Calculated properties

Crystal & System & Functional & Remark & Segregation energy referenced to an interstitial site in bulk TiSi$_2$ (negative values favor segregation) [eV] \\
\hline
interstitial N atom at the (131) twin interface of TiSi$_2$ (C54) & most stable interstitial site, one solute atom per 0.73 nm², with a the shortest axis and c the longest & r2SCAN & not checked against measurements & -1.00 \\